Calculated properties

compound & symmetry & case & method & remark & net magnetization [μB per atom] \\
\hline
GdAgOSe & P4/nmm, tetragonal & (001) plane strained biaxially by +1.5% & PBEsol+SOC & - & 1.74 \\
Sc₂MnCuC & P4/mmm, tetragonal & - & PBEsol+SOC & not the ground state & 0.26 \\
EuHg & R3̄m, rhombohedral & - & hybrid DFT (HSE06) & - & 3.77 \\
HfTiVSe6 & Cm & - & r²SCAN+D3(BJ) & - & 0.14 \\